Computed values

formula & theory & energy change from the start [eV] \\
\hline
Si: the Si(001) surface with 2 Sn and 1 H added, structure 69e62f & r2SCAN & -0.28 \\